Simulation summary

With HSE06, we obtain for Cd3HgZn2TeSe5 (Cm, monoclinic) a density of 5.883 g/cm3, a ⟨dNN⟩ of 2.566 Å, a lattice parameter a of 18.75 Å, a unit-cell parameter b of 4.293 Å, a lattice constant c of 8.581 Å and a conventional unit cell angle β of 103.3 degrees.

With LDA, we obtain for Zr2InAl (P4/mmm, tetragonal) (biaxial ε∥ = +1%, (100) plane) a wavenumber of the lowest-lying optical phonon at the Brillouin zone centre (negative if imaginary) of 100.7 cm-1.

Calculations on CsZn4P2As (P4/mmm, tetragonal) with r2SCAN yield a calculated band-gap energy of 0.46 eV.

With PBEsol0, we obtain for Be4CdZn3S8 (P3m1, trigonal) a calculated minimum vertical band gap of 3.875 eV.

Calculations on BaCdCu2P2 (P-3m1, trigonal) with r2SCAN (remark: doubtful) yield a lattice constant c of 8.023 Å and an average distance from the Cd site to its 12 nearest neighbors of 2.880 Å.

Calculations on V2WRh (P4/mmm, tetragonal) (using the Ti2WRh cell parameters) with r2SCAN (remark: doubtful) yield a phonon-induced electrical resistivity parallel to the basal plane at 300 K of 125.8 micro-ohm cm, a c-axis resistivity due to electron-phonon scattering at 300 K of 179.3 micro-ohm cm, an electron-phonon coupling constant λ of 2.062 and a 300 K electron mean free path of 0.963 nm.

Calculations on Ga2Al3P2Sb3 (R3m, rhombohedral) with PBEsol (remark: without LO-TO splitting) yield a highest Γ-point phonon frequency of 374 cm-1.

Calculations on WNb6Pd (I4/mmm) with HSE06 yield a wavenumber of the lowest-lying optical phonon at the Brillouin zone centre (negative if imaginary) of 120.0 cm-1.

Calculations on Ga4NP2As (Cm, monoclinic) with BEEF-vdW (remark: without LO-TO splitting) yield a highest Γ-point phonon frequency of 529 cm-1.

Calculations on RbCuSe (I4/mmm, tetragonal) with r2SCAN yield an E_f of -0.75 eV per atom.

Calculations on CaMg2S3 (P-3m1, trigonal) with r2SCAN yield a V/N of 19.3 Å³ per atom.

Calculations on HCdOF (Pnma) with r2SCAN yield an E_f of -1.67 eV per atom.

With LDA, we obtain for Hf3WC4 (Pm-3m) an E_f of -0.79 eV per atom.

With rVV10, we obtain for TiMoS4 (R3m, rhombohedral) an electronic DOS in a window of about ±0.2 eV centered on the Fermi energy of 0.350 states/eV per atom, a polycrystalline shear modulus in the Voigt-Reuss-Hill approximation of 28.15 GPa, an isotropic Young's modulus in the Voigt–Reuss–Hill (VRH) scheme of 71.59 GPa, an elastic constant C11 of 173.8 GPa, an elastic constant C12 of 57.93 GPa and an elastic constant C13 of 14.38 GPa.

With r2SCAN+SOC, we obtain for LaHf2Zn3In6 (C2/m) a V/N of 21.3 Å³ per atom.

Calculations on K2Na2HgAs2 (R-3m, rhombohedral) with r2SCAN yield a wavenumber of the lowest-lying optical phonon at the Brillouin zone centre (negative if imaginary) of 32.96 cm-1.